First-principles data

Compound, Space group, Theory, Mean Bader charge (Sc) [e], Mean Bader charge (Ti) [e], Mean Bader charge (Pd) [e]
ScTi2Pd9, P4/mmm, DFT-r2SCAN, 1.66, 1.59, -0.54